Q: What does r2SCAN ΔSCF give for an O atom (neighbours Ga at 1.84 Å (which has 4 O), Zn at 1.91 Å (4 O), Zn at 2.01 Å (3 O); 3.02 Å from the defect) at interstitial H (charge -1; as H on metal; nearest metals Zn at 1.7 Å, Zn at 1.8 Å, Ga at 3.3 Å, In at 3.5 Å and In at 3.6 Å) in amorphous InGaZnO4 of low density (5.24 g/cm³) (remark: not checked against measurements; a learned potential made the glass; usually not the lowest form at this charge; includes a lasting rearrangement of the glass; without the cell's charged background, about 0.2 eV higher per unit of positive charge)?
A: The core-level O 1s binding-energy shift (relative to its element's mean in the defect-free film) is 0.22 eV.